DFT results

When PdAu2O4 (P4/ncc) is calculated with r2SCAN, the mean phonon frequency is 344 cm-1, the Debye temperature of the mean phonon frequency is 661 K, the widest phonon gap is 256 cm-1, the zero point energy is 64.1 meV/atom and the isochoric specific heat at 298 K is 0.238 J/(g K). We ran r²SCAN+rVV10 on Ba3In2P4 (Pnnm) and found that its mean phonon frequency (Ba) is 87 cm-1, its mean phonon frequency (In) is 116 cm-1 and its mean phonon frequency (P) is 226 cm-1. When AgSeO4 (C2/c) is calculated with r2SCAN, the mean phonon frequency (Ag) is 134 cm-1, the mean phonon frequency (Se) is 318 cm-1 and the mean phonon frequency (O) is 436 cm-1. When garnet-type Ca3In2Si3O12 is calculated with r2SCAN, the mean phonon frequency (Ca) is 221 cm-1, the mean phonon frequency (In) is 184 cm-1, the mean phonon frequency (Si) is 573 cm-1 and the mean phonon frequency (O) is 485 cm-1. When CeMgNi4 (F-43m) is calculated with r2SCAN, the mean phonon frequency is 175 cm-1, the Debye temperature of the mean phonon frequency is 337 K, the widest phonon gap is 25 cm-1, the zero point energy is 32.6 meV/atom and the isochoric specific heat at 298 K is 0.351 J/(g K). When Cu2HgSiS4 (Pmn21) is calculated with r2SCAN, the mean phonon frequency (Cu) is 113 cm-1, the mean phonon frequency (Hg) is 57 cm-1, the mean phonon frequency (Si) is 375 cm-1 and the mean phonon frequency (S) is 273 cm-1. When GaCrSnO6 (P4_2nm) is calculated with r²SCAN+U, the mean phonon frequency is 387 cm-1, the Debye temperature of the mean phonon frequency is 743 K, the widest phonon gap is 12 cm-1, the zero point energy is 72.1 meV/atom and the isochoric specific heat at 298 K is 0.492 J/(g K). When Ba3Y2F12 (P4/mbm) is calculated with r2SCAN, the mean phonon frequency (Ba) is 96 cm-1, the mean phonon frequency (Y) is 205 cm-1 and the mean phonon frequency (F) is 255 cm-1. We ran r2SCAN on Ba4Y2Cu6O13 (Pmmm) and found that its mean phonon frequency is 266 cm-1, its Debye temperature of the mean phonon frequency is 511 K, its widest phonon gap is 52 cm-1, its zero point energy is 49.5 meV/atom and its isochoric specific heat at 298 K is 0.403 J/(g K). When L10 VPt is calculated with r2SCAN, the mean phonon frequency (V) is 217 cm-1 and the mean phonon frequency (Pt) is 128 cm-1. We ran r2SCAN on α-gadolinium disilicate and found that its mean phonon frequency (Gd) is 131 cm-1, its mean phonon frequency (Si) is 587 cm-1 and its mean phonon frequency (O) is 486 cm-1. We ran r2SCAN on RbB3N2H12 (P2_1/c) and found that its mean phonon frequency (Rb) is 66 cm-1, its mean phonon frequency (B) is 665 cm-1, its mean phonon frequency (N) is 679 cm-1 and its mean phonon frequency (H) is 1500 cm-1. We ran r2SCAN on Ag2Pt3O8 (C2/m) and found that its mean phonon frequency is 346 cm-1, its Debye temperature of the mean phonon frequency is 664 K, its widest phonon gap is 70 cm-1, its zero point energy is 64.4 meV/atom and its isochoric specific heat at 298 K is 0.268 J/(g K). When ZrWO4 (I4_1/amd) is calculated with r²SCAN+U, the mean phonon frequency (Zr) is 207 cm-1, the mean phonon frequency (W) is 170 cm-1 and the mean phonon frequency (O) is 477 cm-1. When LiB13C2 (Imma) is calculated with r2SCAN, the mean phonon frequency (Li) is 233 cm-1, the mean phonon frequency (B) is 728 cm-1 and the mean phonon frequency (C) is 807 cm-1. We ran r²SCAN+U on farringtonite-type MgCo2(PO4)2 and found that its mean phonon frequency (Mg) is 297 cm-1, its mean phonon frequency (Co) is 215 cm-1, its mean phonon frequency (P) is 646 cm-1 and its mean phonon frequency (O) is 519 cm-1. When SrCo2Fe(PO4)3 (Imma) is calculated with r²SCAN+U, the mean phonon frequency (Sr) is 118 cm-1, the mean phonon frequency (Co) is 207 cm-1, the mean phonon frequency (Fe) is 254 cm-1, the mean phonon frequency (P) is 637 cm-1 and the mean phonon frequency (O) is 512 cm-1. We ran r2SCAN on HfFeIrAl (F-43m) and found that its mean phonon frequency (Hf) is 158 cm-1, its mean phonon frequency (Fe) is 226 cm-1, its mean phonon frequency (Ir) is 146 cm-1 and its mean phonon frequency (Al) is 300 cm-1. We ran r2SCAN on Ba2InSbO6 (Fm-3m) and found that its mean phonon frequency (Ba) is 108 cm-1, its mean phonon frequency (In) is 185 cm-1, its mean phonon frequency (Sb) is 247 cm-1 and its mean phonon frequency (O) is 377 cm-1. When Sc3SiSe2 (C2/c) is calculated with r2SCAN, the mean phonon frequency (Sc) is 190 cm-1, the mean phonon frequency (Si) is 300 cm-1 and the mean phonon frequency (Se) is 152 cm-1. When MgPt5P (P4/mmm) is calculated with r2SCAN, the mean phonon frequency (Mg) is 261 cm-1, the mean phonon frequency (Pt) is 118 cm-1 and the mean phonon frequency (P) is 292 cm-1. We ran r²SCAN+U on TiVO4 (C2/m) and found that its mean phonon frequency (Ti) is 310 cm-1, its mean phonon frequency (V) is 337 cm-1 and its mean phonon frequency (O) is 443 cm-1. When phosphoryl nitride (I2_12_12_1) is calculated with r2SCAN, the mean phonon frequency (P) is 615 cm-1, the mean phonon frequency (O) is 565 cm-1 and the mean phonon frequency (N) is 680 cm-1. We ran r2SCAN on Pb2NdAl3O8 (Pn-3m) and found that its mean phonon frequency (Pb) is 83 cm-1, its mean phonon frequency (Nd) is 129 cm-1, its mean phonon frequency (Al) is 495 cm-1 and its mean phonon frequency (O) is 428 cm-1.